{"formula": "AgNi2Ga", "sg": "P4/mmm", "xc": "LAK", "computed bandgap energy [eV]": 0.0}
{"formula": "tetragonal TiBaO3", "xc": "HISS", "computed bandgap energy [eV]": 4.1, "experiment": "band gap = 3.2 eV (tetragonal, approximate)"}